Simulation summary

Within vdW-DF-C09, CsNbS$_2$ (space group P$\bar{6}$m2) (remark: without LO-TO splitting) is found to have a highest phonon wavenumber at q = 0 (without LO–TO splitting) of 405 cm⁻¹. Within MACE-MPA-0 (machine-learned potential), K2Li2SrP2 (space group R-3m) is found to have a G$_{VRH}$ of 9.25 GPa, an E$_{VRH}$ of 23.43 GPa, an elastic constant C$_{11}$ of 51.13 GPa, an elastic constant C$_{12}$ of 11.42 GPa, an elastic constant C$_{13}$ of 6.96 GPa and an elastic constant C$_{33}$ of 17.98 GPa. Sc2S (space group P63mc) was studied in SevenNet-l3i5 (machine-learned potential), where its formation energy equals -1.2 eV/atom. Within HSE06, ordered Rb$_{0.5}$K$_{0.5}$HI$_2$ (space group I422) (I422 order with 100% unlike pairs) is found to have a volume of 38 Å³ per atom. O$_3$PbRu (space group Pnma) (at 4 GPa) was studied in PET-OMat-S (machine-learned potential), where its volume equals 12 Å³ per atom. Ni12MgSi3 (space group P4/mmm) was studied in SevenNet-0 (machine-learned potential), where its G$_{VRH}$ equals 59.74 GPa, its E$_{VRH}$ equals 161.2 GPa, its elastic constant C$_{11}$ equals 236.6 GPa, its elastic constant C$_{12}$ equals 156.2 GPa, its elastic constant C$_{13}$ equals 148.7 GPa and its elastic constant C$_{33}$ equals 221.8 GPa. Within r2SCAN, Ca$_3$O$_6$Sc$_2$ (space group I4/mmm) is found to have a hole effective mass (harmonic mean over directions) of 1.245 m_0. O$_8$SiY$_4$ (space group C2/m) (at 1.5 GPa) was studied in PBEsol, where its volume equals 13 Å³ per atom. Sn8GePb7 (space group P-4) (-1.6% biaxial strain in the (110) plane) was studied in r2SCAN, where its near-Fermi-level density of states (DOS, window half-width ≈ 0.4 eV) equals 0.162 states/eV per atom and its mean biaxial stress (tension positive) equals -1.059 GPa. Within GFN1-xTB (tight binding), Si3C4 (space group C2/m) (+1.5% shear strain between [100] and [010]) is found to have a hole effective mass (harmonic mean over directions) of 0.593 m_0, a strain energy of 1.195 meV/atom and a tangential stress of 2.413 GPa. TiAg2Al (space group P4/mmm) was studied in MACE-MPA-0 (machine-learned potential), where its elastic constant C$_{44}$ equals 71.85 GPa, its polycrystalline Poisson's ratio ν (Hill average) equals 0.365, its polycrystalline longitudinal elastic wave velocity v$_l$ equals 4.506 km s⁻¹, its transverse sound velocity v$_t$ of the polycrystalline aggregate equals 2.077 km s⁻¹ and its Θ$_D$ (elastic) equals 272.2 K. NbPtSn$_2$Te$_8$ (space group P3m1) was studied in HSE06 (remark: doubtful: it includes the strain energy of another functional's geometry), where its formation energy equals -0.3 eV/atom. Al$_2$BiIrO$_8$ (space group Cmmm) was studied in HSE06, where its magnetic moment per atom equals 0.2 μB/atom. Within r2SCAN, Cl$_6$FeTl (space group R$\bar{3}$) is found to have a ρ$_{calc}$ of 4.122 g/cm³, a mean distance to the closest neighbouring atom of 2.416 Å, a cell length a of 6.223 Å, a c-axis length of 17.04 Å and a mean Cl-site bond distance (CN = 2) of 2.508 Å. Within LAK, BiFeO$_6$Pb$_2$ (space group Fm$\bar{3}$m) is found to have a magnetic moment per atom of 0.5 μB/atom. Pb$_4$PdPt (space group P4/mmm) was studied in PBEsol, where its near-Fermi-level density of states (DOS, window half-width ≈ 0.2 eV) equals 0.507 states/eV per atom. Within r2SCAN, Ru3Ir4 (space group I4/mmm) (on the lattice of Ni3Ir4) is found to have a near-Fermi-level density of states (DOS, window half-width ≈ 0.2 eV) of 0.847 states/eV per atom. Zr5S4 (space group I4/m) (+1.5% biaxial strain in the (001) plane, other dimensions held) was studied in r2SCAN-L, where its near-Fermi-level density of states (DOS, window half-width ≈ 0.2 eV) equals 0.763 states/eV per atom. Within PET-MAD-S 1.6 (machine-learned potential), BIr$_6$Y$_2$ (space group Fm$\bar{3}$m) (+1% biaxial strain in the (001) plane) is found to have a strain energy of 3.654 meV/atom and a mean biaxial stress (tension positive) of 3.672 GPa. Co$_2$O$_5$Y$_2$ (space group P4$_2$/m) was studied in optB88-vdW, where its magnetic moment per atom equals 0.2 μB/atom. Al$_5$GeRu$_4$ (space group Cmmm) was studied in PBEsol, where its volume equals 14 Å³ per atom. Within MGGAC, Ti6O (space group P-31m) (+2% uniaxial strain along [0001], other dimensions held) is found to have a calculated E$_g$ of 0.0 eV. Sc6Ru3Ir2 (space group Immm) was studied in PBEsol, where its near-Fermi-level density of states (DOS, window half-width ≈ 0.4 eV) equals 0.569 states/eV per atom, its G$_{VRH}$ equals 50.17 GPa, its E$_{VRH}$ equals 134.2 GPa, its polycrystalline Poisson's ratio ν (Hill average) equals 0.338, its polycrystalline longitudinal elastic wave velocity v$_l$ equals 4.947 km s⁻¹ and its transverse sound velocity v$_t$ of the polycrystalline aggregate equals 2.449 km s⁻¹. Fe$_3$MnNi$_3$Pt (space group Imm2) (+0.5% biaxial strain in the (001) plane) was studied in r2SCAN, where its near-Fermi-level density of states (DOS, window half-width ≈ 0.2 eV) equals 0.602 states/eV per atom, its spin polarisation near the Fermi level equals -54.11 %, its largest single-site spin moment (m$_{max}$) equals 3.707 μ_B, its strain energy equals 0.404 meV/atom and its mean biaxial stress (tension positive) equals 1.043 GPa.